First-principles data

formula	case	functional	remark	energy of the +1/-1 charge transition level above the valence-band maximum of silicon [eV]
interstitial H near the interface of nitrided SiO2 on Si(110)	9.4 Å into the Si from interface 1, bonded to 2 Si at charge +1, bonded to 1 Si at charge -1	HISS	one site in one model; its depth differs with its charge; the same calculation in HSE06 missed its lab check	1.08